Computed values

[r2SCANh] triclinic BiLaSr23Te7O48 (P-1, triclinic): ΔHf = -2.55 eV atom⁻¹
[r2SCAN meta-GGA] orthorhombic PtMgSi (Pnma, orthorhombic), (1 0 0) slab, alternative termination: E_vac − EF = 3.42 eV